First-principles data

Within r²SCAN+rVV10, the ligand transfer Cl* + Zn(C2H5)2 → C2H5* + ZnCl(C2H5), which hands C2H5 to a top Mg atom (originally bonded to 5 Cl) on (10-14) surface of MgCl2 (surface unit cell of 1.56 nm²) (remark: the saddle may be that of another motion) is found to have a q_Bader(Cl, reacting atom) at the TS of -0.88 e, a q_Bader(Zn, reacting atom) at the TS of 0.94 e and a q_Bader(C, reacting atom) at the TS of -0.57 e.